{"formula": "low-density a-InGaZnO4 (ρ = 5.24 g/cm³)", "case": "O atom (bonded to 3 Zn; 2.93 Å from the defect) at an O vacancy (charge 0; the missing O was bonded to 1 In and 2 Zn; nearest metals Zn at 1.6 Å, In at 1.8 Å, Zn at 2.1 Å, Zn at 3.8 Å and In at 4.0 Å)", "xc": "r2SCAN", "remark": "not checked against measurements; a learned potential made the glass; with the core hole its sign may differ", "initial-state oxygen 1s core-electron binding energy minus its mean value in the film without defects [eV]": -0.59, "initial-state O 1s core-level shift (CLS) from the same atom's binding energy in the pristine structure [eV]": 0.08}